1. GeS2 glass, reaction Ge-S + NH3 → Ge-NH2 + H-S of one molecule with one Ge-S bond, molecular precursor state at one 100° Ge–S–Ge bridge selected for a low transition state, bond to be broken 2.14 Å, 3 S on the attacked Ge, 2 Ge on the leaving S: r2SCAN+rVV10 (remark: a learned potential made the glass) Ge–S distance (attacked atom to leaving atom) 2.19 Å, Ge–N_mol distance at the attacked Ge 2.00 Å, separation between the incoming molecule's N and the transferred H 1.03 Å, leaving S–transferred H separation 3.11 Å